Calculated properties

[Al(C₆H₄O₂)₂(H₂O)₂]- in aqueous media (octahedral, singlet, ligand bound by 4 phenolic O; ligand, in any protonation state: catecholate) was studied in B3LYP-D4/C-PCM with no outer waters, where its bond length from Al to the ligand's phenolic O equals 1.859 Å and its bond length from Al to water equals 2.069 Å. Within B3LYP-D4/C-PCM with no outer waters, the [Al(C₆H₅O)(H₂O)₅]²⁺ complex in water (octahedral, singlet, ligand bound by 1 phenolic O; ligand, in any protonation state: phenolate) is found to have a bond length from Al to the ligand's phenolic O of 1.773 Å, a shortest bond length from Al to water of 1.930 Å and a longest bond length from Al to water of 1.951 Å.